Calculations on HfSnO4 in Cmmm (at 6 GPa) with r2SCAN yield a longest distance from Sn to its first shell of neighbours of 2.064 Å and a change in volume of -2.559 %.
With r2SCAN, we obtain for HfMoS8Sn2 in C2/m, #12 ((010) in-plane biaxial strain of +0.75%) a longest distance from Sn to its first shell of neighbours of 2.617 Å and a strain normal to the (010) plane of -0.459 %.
With r2SCAN, we obtain for η-AuSn4 in Ccce, #68 ((010) in-plane biaxial strain of +1.6%) a longest distance from Sn to its first shell of neighbours of 3.073 Å and a strain normal to the (010) plane of -2.075 %.
With r2SCAN+rVV10, we obtain for SnTe in Pnma, #62 (P = 3 GPa) a longest distance from Sn to its first shell of neighbours of 2.981 Å and a change in volume of -9.011 %.
With r2SCAN, we obtain for Rh2Sn3Pb in Fmm2 (at 3 GPa) a longest distance from Sn to its first shell of neighbours of 3.589 Å and a change in volume of -2.460 %.
Calculations on Ca2Sn3O8 in C2/m (+2% uniaxial strain along [010]) with r2SCAN yield a longest distance from Sn to its first shell of neighbours of 2.186 Å and a mean transverse strain of -0.614 %.
With r2SCAN, we obtain for Ag2HgS3SeSn in Cm, #8 (-1% uniaxial strain parallel to [010]) a longest distance from Sn to its first shell of neighbours of 2.553 Å and a mean transverse strain of 0.342 %.
Calculations on AgCdCuS3SeSn in P1, #1 ((010) in-plane biaxial strain of +3%) with r2SCAN yield a longest distance from Sn to its first shell of neighbours of 2.565 Å and a strain normal to the (010) plane of -3.802 %.
Calculations on ordered Sn1.5Si1.5Pb in Amm2, #38 with r2SCAN yield a longest distance from Sn to its first shell of neighbours of 2.915 Å.
Calculations on orthorhombic SSn in Pnma, #62 (P = 4.5 GPa) with r2SCAN yield a longest distance from Sn to its first shell of neighbours of 2.636 Å and a change in volume of -11.32 %.
With r2SCAN, we obtain for Ag2BaCaSn2 in Imm2, #44 ((100) in-plane biaxial strain of -0.75%) a longest distance from Sn to its first shell of neighbours of 3.603 Å and a strain normal to the (100) plane of 0.493 %.
Calculations on C3Si3Sn2 in Pm, #6 ((100) in-plane biaxial strain of +1%) with r2SCAN yield a longest distance from Sn to its first shell of neighbours of 3.397 Å and a strain normal to the (100) plane of -0.599 %.